First-principles data

Task: estimate the r2SCAN+rVV10 result for a vacuum-separated Hf0.5Zr0.5O2 (010) slab containing 6 cation planes and constructed from the antipolar orthorhombic structure (space group Pbca) (indexed with a = 10.0 Å, b = 5.2 Å, c = 5.1 Å, alternating Hf/Zr planes, -3% in-plane biaxial strain, unpassivated) (remark: not checked against measurements).
Answer: surface stress perpendicular to the 4.91 Å cell edge (tensile positive) 0.68 N/m and magnitude of the surface stress f_xy (x along the 4.91 Å cell edge) 2.38 N/m